Computed values

Q: What does DFT (PBEsol) give for O₆ScSr₂Ta [P2₁/c]?
A: The E_form is -3.29 eV per atom.

Task: estimate the r2SCAN meta-GGA result for Sb₂TeTh₂Y [P3m1].
Answer: E_form -1.24 eV per atom